Simulation summary

When orthorhombic RuRhCo$_{2}$ (space group Cmmm) (+1.6% equibiaxial strain in (001), other strain components zero) is calculated with DFT-PBE, the net spin moment is 0.6 μB/atom.

We ran EAM (force field) on monoclinic Co$_{10}$Pt$_{5}$Ni (space group Pm) (remark: without LO-TO splitting) and found that its maximum zone-center phonon frequency (no LO-TO splitting) is 297 1/cm.

We ran DFT-PBE on monoclinic Pb$_{3}$ZrHf$_{2}$O$_{9}$ (space group Cm) (remark: doubtful) and found that its CBM effective mass is 0.35 m_0.

When tetragonal Mg$_{2}$PdAg (space group P4/mmm) (+3.6% equibiaxial strain in (110), other strain components zero) is calculated with PET-OMat-S (machine-learned potential) (remark: without LO-TO splitting), the maximum zone-center phonon frequency (no LO-TO splitting) is 239 1/cm.